Simulation summary

We ran HSE06 with spin–orbit coupling on sample 5 of the contact of amorphous Ti₀.₅₀Si₀.₅₀ on silicon with Si replaced by B at plane 5, site 1 (4 Si neighbours) and found that its segregation energy from the bulk is -0.826 eV and its shift of the electron barrier is 0.978 eV.
We ran PET-MAD (a learned potential, unrelaxed) on sample 11 of Si₀.₅Ge₀.₅ contacted by amorphous Ti₀.₅₀(Si,Ge)0.50 with the Si atom at site 1 of plane 1 (adjacent to 2 Ge and 2 Si) replaced by S and found that its segregation energy from the bulk is -0.716 eV.